1. rock salt TiC in Fm3̄m, +0.8% biaxial strain in the (001) plane: optB88-vdW resistivity times mean free path, ρλ (along c) 24.93 10⁻¹⁶ Ω m²
2. α-Ta2C in P-3m1: AM05 resistivity times mean free path, ρλ (along c) 20.16 10⁻¹⁶ Ω m²
3. alpha-WC, at 7.5 GPa: RPBE resistivity times mean free path, ρλ (along c) 29.30 10⁻¹⁶ Ω m²
4. hcp Mg in P63/mmc: PBE resistivity times mean free path, ρλ (along c) 8.606 10⁻¹⁶ Ω m²
5. TaGeSi in P4/nmm: r²SCAN resistivity times mean free path, ρλ (along c) 17.31 10⁻¹⁶ Ω m²
6. SnIn₅ in R32: r²SCAN resistivity times mean free path, ρλ (along c) 8.498 10⁻¹⁶ Ω m²
7. Be in P6₃/mmc, +2.4% uniaxial strain along [0001]: r²SCAN resistivity times mean free path, ρλ (along c) 29.30 10⁻¹⁶ Ω m², uniaxial stress, positive in tension 9.180 GPa
8. Pt2Al3 in P-3m1, at 10 GPa: r²SCAN resistivity times mean free path, ρλ (along c) 27.73 10⁻¹⁶ Ω m²
9. GaRuLa in P4/nmm, on the lattice of LaRuSi: PBEsol resistivity times mean free path, ρλ (along c) 16.30 10⁻¹⁶ Ω m²
10. InCuSn₂ in P6̄m2: r²SCAN resistivity times mean free path, ρλ (along c) 10.78 10⁻¹⁶ Ω m²
11. B11 AgTi in P4/nmm: PBEsol resistivity times mean free path, ρλ (along c) 19.19 10⁻¹⁶ Ω m²
12. GaCaC in P4/nmm: PBEsol resistivity times mean free path, ρλ (along c) 43.33 10⁻¹⁶ Ω m²
13. ThCr2Si2-type Pd₂BaAs₂ in I4/mmm: r²SCAN resistivity times mean free path, ρλ (along c) 10.96 10⁻¹⁶ Ω m²
14. α-Ti in P63/mmc, -2.4% biaxial strain in the (0001) plane, other dimensions held: r²SCAN resistivity times mean free path, ρλ (along c) 9.938 10⁻¹⁶ Ω m², energy relative to the unstrained cell 17.80 meV/atom, mean in-plane stress, positive in tension -7.312 GPa
15. Cu₅Ca in P6/mmm, on the lattice of CaPd5: PBEsol resistivity times mean free path, ρλ (along c) 7.214 10⁻¹⁶ Ω m²
16. rutile OsO₂: PBEsol resistivity times mean free path, ρλ (along c) 16.10 10⁻¹⁶ Ω m²
17. ZrHf₂C₃ in P3̄m1, on the lattice of Hf2TiC3: PBEsol resistivity times mean free path, ρλ (along c) 26.38 10⁻¹⁶ Ω m²
18. VNbSi in P3m1: PBEsol resistivity times mean free path, ρλ (along c) 11.13 10⁻¹⁶ Ω m²
19. Nb₂ZrCN₂ in I4/mmm: r²SCAN resistivity times mean free path, ρλ (along c) 20.53 10⁻¹⁶ Ω m²
20. AuCu3-type YIn3 in Pm-3m, -4.5% biaxial strain in the (001) plane: PBEsol resistivity times mean free path, ρλ (along c) 13.33 10⁻¹⁶ Ω m², energy relative to the unstrained cell 41.60 meV/atom, mean in-plane stress, positive in tension -6.233 GPa
21. rock salt ScAs, +2% biaxial strain in the (001) plane: PBEsol resistivity times mean free path, ρλ (along c) 37.98 10⁻¹⁶ Ω m², energy relative to the unstrained cell 10.85 meV/atom, mean in-plane stress, positive in tension 4.187 GPa
22. Hf₂Ge in I4/mcm, +0.75% biaxial strain in the (001) plane: PBEsol resistivity times mean free path, ρλ (along c) 10.29 10⁻¹⁶ Ω m², energy relative to the unstrained cell 2.019 meV/atom, mean in-plane stress, positive in tension 2.180 GPa
23. CuPt in I4₁/amd: r²SCAN resistivity times mean free path, ρλ (along c) 11.20 10⁻¹⁶ Ω m²
24. ZrGeSb in P4/nmm, on the lattice of TiGeSb: PBEsol resistivity times mean free path, ρλ (along c) 59.45 10⁻¹⁶ Ω m²